Compound	Space group	System	Method	Remark	top zone-centre optical mode [1/cm]	experiment
Hg₄SeTe₃	P4̄3m	uniaxial [111] strain of -3.6%	DFT-PBE	without LO-TO splitting	141	-
TiO₂	P4₂/nmc	keeping the HfO₂ lattice	DFT-PBEsol	without LO-TO splitting	569	unstrained TiO2 (rutile, P42/mnm): highest zone-centre phonon 826 cm⁻¹ (Raman-active B2g mode)